Cs2Ni2O3F2 in C2/m by PBE+U → enthalpy of formation -1.68 eV/atom
monoclinic ordered GaP0.625As0.375 in Pm, monoclinic by r2SCAN+rVV10 (remark: doubtful: it includes the strain energy of another functional's geometry) → enthalpy of formation -0.46 eV/atom
NaLaTi2O6 in I-42m by DFT-PBEsol → enthalpy of formation -3.15 eV/atom
monoclinic SSeSn2Te2 in Cm, monoclinic by SevenNet-0 (machine-learned potential) (remark: doubtful: it includes the strain energy of another functional's geometry) → enthalpy of formation -0.16 eV/atom
orthorhombic CuOTl in Cmme, orthorhombic by DFT-PBEsol → enthalpy of formation -0.40 eV/atom
trigonal ClPZn2 in P3m1, trigonal by DFT (LDA) → enthalpy of formation -0.48 eV/atom
orthorhombic B2BaO7V2 in Cmcm, orthorhombic by PBE+U → enthalpy of formation -2.80 eV/atom
cubic AuCr2O4 in Fd-3m, cubic by PBE+U → enthalpy of formation -1.63 eV/atom
Ge2SiN4 in Pm by PET-OMat-S (machine-learned potential) → enthalpy of formation -0.43 eV/atom
tetragonal Ag2AsPPb in P4mm, tetragonal by PBE+D3(BJ) (remark: doubtful: it includes the strain energy of another functional's geometry) → enthalpy of formation 0.30 eV/atom
orthorhombic MoTi in Cmmm, orthorhombic by WC → enthalpy of formation -0.10 eV/atom
hexagonal HgS2Sn in P-6m2, hexagonal by rev-vdW-DF2 → enthalpy of formation -0.15 eV/atom
ZrPI in P3m1 by vdW-DF2 → enthalpy of formation -1.11 eV/atom
hexagonal MoNi6Si6 in P6/mmm, hexagonal by MACE-MPA-0 (machine-learned potential) → enthalpy of formation -0.47 eV/atom
cubic CuSe (copper(II) selenide) in Fm-3m, cubic by SCAN (remark: doubtful: it includes the strain energy of another functional's geometry) → enthalpy of formation -0.07 eV/atom; vs expt.: CuSe (α, P63/mmc): formation enthalpy = -39.5 kJ/mol (298.15 K, direct synthesis calorimetry)
orthorhombic Cu3InNi3Sn in Pmm2, orthorhombic by DFT-PBEsol → enthalpy of formation 0.27 eV/atom
orthorhombic AuInSSe in Pmm2, orthorhombic by PBE+D3(BJ) → enthalpy of formation -0.12 eV/atom
rhombohedral As2In5NP2 in R3m, rhombohedral by DFT (r2SCAN) → enthalpy of formation -0.19 eV/atom
orthorhombic BiSbSe3 in Pnma, orthorhombic by PBE+D3(BJ) → enthalpy of formation -0.33 eV/atom
trigonal S4TaW in P-3m1, trigonal by rVV10 → enthalpy of formation -1.01 eV/atom
cubic AuNi2Ti in Fm-3m, cubic by DFT-PBE → enthalpy of formation -0.31 eV/atom
KLaTi2O6 in Pmm2 by DFT (r2SCAN) (remark: doubtful: it includes the strain energy of another functional's geometry) → enthalpy of formation -3.38 eV/atom
tetragonal ordered Cd1.5Zn1.5P2 in P-42m, tetragonal by DFT-PBE → enthalpy of formation 0.07 eV/atom
PdPtNi6 in Pmm2, spins ferromagnetic by DFT-PBEsol → enthalpy of formation 0.00 eV/atom
BaSrRu2O6 in Fm-3m by SevenNet-0 (machine-learned potential) → enthalpy of formation -1.76 eV/atom
trigonal Al2Si2Y in P-3m1, trigonal by r2SCAN+rVV10 (remark: doubtful: it includes the strain energy of another functional's geometry) → enthalpy of formation -0.43 eV/atom
triclinic ordered Si1.25Ge1.75P4 in P1, triclinic by PET-OMAD-S (machine-learned potential) → enthalpy of formation 0.06 eV/atom
hexagonal Ba2CuTe3 in P-6, hexagonal by SevenNet-l3i5 (machine-learned potential) → enthalpy of formation -0.93 eV/atom
RuCoNiSi6 in P3m1 by DFT-PBEsol → enthalpy of formation -0.47 eV/atom
tetragonal AgCuO in P4_322, tetragonal by DFT (r2SCAN) (remark: doubtful) → enthalpy of formation -0.37 eV/atom
hexagonal BiTe4V in P-6m2, hexagonal by PBE+D3(BJ) → enthalpy of formation -0.07 eV/atom
NaCl-type tin arsenide by DFT (r2SCAN) → enthalpy of formation -0.07 eV/atom